First-principles data

A neutral rhodium vacancy (site 2 of 4) in Rh₈Pt₃ [C2/m, no. 12] (33-atom cell) was studied in MS1, where its DOS near E_F (about ±0.4 eV) equals 1.319 states/eV per atom.
Within r2SCAN, a neutral Rb vacancy (8-fold site) in Rb3PtH5 [P4/mbm] (36-atom cell, from the pure elements) is found to have an E_form of 3.44 eV.
Fe substituting for Al (4-fold site) in Hf2Zr2Al2C5 [Cm] (1 in 6) was studied in PBEsol, where its ΔE_sub equals 1.28 eV.
A neutral S-on-Sn antisite in Sn2Pt2SSe7 [P1] (36-atom cell, from the pure elements) was studied in TPSS (remark: doubtful: it includes the strain energy of another functional's geometry), where its E_form equals 2.49 eV.
Within rev-vdW-DF2, a neutral copper vacancy in Y₂Rh₃Cu [R-3m, no. 166] (24-atom cell) is found to have a DOS near E_F (about ±0.4 eV) of 0.847 states/eV per atom.
Within PBEsol, La2Pt2Au [P4/mbm] is found to have a K_0 of 100 GPa.
Within PBEsol, Pt₄B(0001) [R-3m, no. 166] (21.0 Å film) is found to have a surface energy per unit area of 1.49 J m-2.
Within PBEsol, magnesium substituting for titanium in L12 TiCo₃ [Pm-3m, no. 221] (1 in 8) is found to have a DOS near E_F (about ±0.4 eV) of 1.253 states/eV per atom.
Within HSE06, Nb₂In₅(100) [P4/mbm, no. 127] (10.0 Å film) is found to have a WF of 4.00 eV.
Within PBEsol, Sr₂PdCuAs₂ [P-6m2, no. 187] (remark: doubtful) is found to have a DOS near E_F (about ±0.4 eV) of 0.268 states/eV per atom.
Within r2SCAN, In substituting for Ga (next to 6 Ga, 1 Rh, 4 Ru and 3 Sc) in ScRu2RhGa4 [R-3m] (1 in 16) is found to have a unit-cell edge length a of 4.261 Å, a lattice parameter c of 22.79 Å, an average distance from the dopant site to its 14 nearest neighbors of 2.972 Å and a volumetric strain based on volume per atom of 3.027 %.
A neutral aluminum-on-titanium antisite defect (next to 1 Ag, 5 Al, 6 Cu and 4 Ti) in Ti₄AgCu₃Al₄ [Amm2, no. 38] (36-atom cell, from the pure elements) was studied in PET-OMat-S (machine-learned potential), where its E_form equals 0.34 eV.
Phosphorus substituting for sulfur (site 2 of 2) in Ga₃Se₂S [P3m1, no. 156] (1 in 6) was studied in rVV10 (remark: doubtful), where its net spin magnetisation per cell equals 0.173 Bohr magnetons and its largest local magnetic moment (spin contribution) equals 0.041 Bohr magnetons.
Within PBEsol, InP is found to have a ΔH_f of -0.21 eV/atom. When it is measured, the formation enthalpy is -88.7 kJ/mol (298 K).
Within HSE06, Fe₂Co₃(0001) [R-3m, no. 166] (4.0 Å film) is found to have a DOS near E_F (about ±0.2 eV) of 0.344 states/eV per atom, a DOS spin polarization near E_F of -31.04 % and a largest local magnetic moment (spin contribution) of 3.216 Bohr magnetons.
Within LDA, Pd₄Te(101) [P-42₁c, no. 114] (7.9 Å film) (remark: doubtful: it includes the strain energy of another functional's geometry) is found to have a surface energy per unit area of 1.33 J m-2.
A thin (010)-oriented layer of AgF₂ (about 11 Å thick, with Br for the outermost F) was studied in PBEsol (remark: doubtful), where its DOS near E_F (about ±0.2 eV) equals 0.584 states/eV per atom.
Zr₂NiSi₂ [C2/m, no. 12] was studied in HSE06, where its DOS near E_F (about ±0.4 eV) equals 0.388 states/eV per atom.
A neutral selenium vacancy (site 3 of 3) in Ga₈Te₄Se₃S [P1, no. 1] (32-atom cell, from the pure elements) was studied in PBEsol+D3(BJ) (remark: doubtful: it includes the strain energy of another functional's geometry), where its E_form equals 2.95 eV.
A neutral scandium vacancy in ScTi₂VO₆ [R3, no. 146] (40-atom cell, from the pure elements) was studied in PBEsol, where its E_form equals 3.46 eV.
Zinc substituting for aluminum (site 3 of 4) in NbMoCoAl₉ [P312, no. 149] (1 in 27) was studied in HSE06, where its DOS near E_F (about ±0.4 eV) equals 0.417 states/eV per atom.
Within PBEsol, HfPdNi(110) [I4mm, no. 107] (11.6 Å film) is found to have a surface energy per unit area of 1.77 J m-2.
CuBiO2 [C2/m] was studied in r²SCAN+D3(BJ), where its average volume per atom equals 16.8 Å³ per atom.
Within r2SCAN, AlB2-type TiB₂(10-11) (12.1 Å film) is found to have a mean nearest-neighbor separation of 1.929 Å, a geometric slab thickness excluding atomic radii of 10.66 Å and a shortest nearest-neighbor distance of 1.706 Å.
Within MS1, Ba₃In₃Ga₂ [P6₃/mmc, no. 194] is found to have a DOS near E_F (about ±0.4 eV) of 0.500 states/eV per atom.
Ca₂MgAsSb(100) [Cmc2₁, no. 36] (8.8 Å film) was studied in r2SCAN, where its surface energy per unit area equals 0.91 J m-2.
Within BLYP, a neutral rhodium-on-gallium antisite defect in LiRh₄GaO₈ [F-43m, no. 216] (56-atom cell) is found to have a net spin magnetisation per cell of 2 Bohr magnetons and a largest local magnetic moment (spin contribution) of 1.555 Bohr magnetons.
Within PBEsol, LiTl₂TiCl₆(10-10) [R-3, no. 148] (4.0 Å film) (remark: doubtful: the smearing may have much effect on the result) is found to have a calculated bandgap energy of 0.19 eV.
Within LDA, Ru₃Ir(100) [Pmmn, no. 59] (6.4 Å film) (remark: doubtful: it includes the strain energy of another functional's geometry) is found to have a surface energy per unit area of 3.32 J m-2.
Within PET-MAD-S 1.6 (machine-learned potential), Al₆AsSb₅ [C2, no. 5] is found to have a θ_D^el of 288.6 K.
Within HSE06, VPt2Pd6 [Fmmm] (remark: doubtful: it includes the strain energy of another functional's geometry) is found to have a ΔH_f of -0.26 eV/atom.
YScGe₂ [Pmc2₁, no. 26] was studied in HSE06 (remark: doubtful: it includes the strain energy of another functional's geometry), where its ΔH_f equals -0.92 eV/atom.